Simulation summary

| formula | case | functional | remark | result |
|---|---|---|---|---|
| N₂O* → NO* + N* on Mo(110) precovered with 8.9 Cl/nm² | 1.12 nm² cell | optB88-vdW//rev-vdW-DF2 | the same calculation in rev-vdW-DF2 missed its lab check on clean surfaces' barriers; the layer rearranges into a higher form than its reference, and a lower one may exist | reverse barrier height, Eb,rev, from products at infinite separation on the surface 1.97 eV; energy of the activated complex relative to the reactant in the gas phase -0.58 eV |
| α-quartz silicon dioxide | defect pair of a Li interstitial and a Ga-on-Si substitution, charge -1, spin 1/2, about C1 symmetry, nucleus: Si with 4 O at 1.58 to 1.64 Å, 3.39 Å from the atom with the most spin | PBEsol on HSE06 geometries | this charge is never the stable one; the isotropic part lacks core polarization | ²⁹Si a_iso -20.3 MHz; anisotropic HF interaction constant b for ²⁹Si (defined by A∥ = a + 2b) -0.52 MHz |
| monoclinic gallia | Cd-on-Ga substitution, charge +1, spin 1, on the Ga site with 6 O at a mean 2.00 Å, about Cs symmetry, nucleus: O with 2 Ga at 1.88 to 2.01 Å and 1 Cd at 2.17 Å, with the most spin, mean of 2 alike | r²SCAN on HSE06 geometries | - | electric quadrupole interaction constant eQV_zz/h of O-17 -6.69 MHz; ∫(ρ↑ − ρ↓) dV over the atom's Voronoi cell 0.392 electrons |
| zinc-blende SiC (3C, F-43m) with 3.12% Se substitution on the C sublattice (1.5×10²¹ dopants/cm³) | periodic array of neutral dopants, at the undoped r2SCAN lattice, no spin-orbit coupling | r2SCAN | not checked against measurements; the Fermi level is uncertain | Fermi level position with respect to the conduction band edge (EF − Ec) 0.735 eV |